CdSbSe$_3$ in C2/m, 2D sheet, 1-layer-thick film by PBE0@PBE => E$_{vac}$ − E$_{CBM}$ 4.3 eV